beta-SrSi2 (I41/amd)
functional: DFT (PBEsol)
bulk modulus: 59 GPa
experiment: SrSi2 (SrSi2 type, P4332): bulk modulus 50.3 GPa

Cs2GeBrI5 (I4mm)
functional: DFT-LDA
bulk modulus: 18 GPa

magnesium cadmium cobalt oxide (MgCdCo2O4) (Pm)
functional: PET-OMat-S (machine-learned potential)
remark: not the ground state
bulk modulus: 111 GPa

HfGeO4 (Cmmm)
functional: DFT (PBE)
bulk modulus: 208 GPa
experiment: HfGeO4 (I41/a): bulk modulus 242 GPa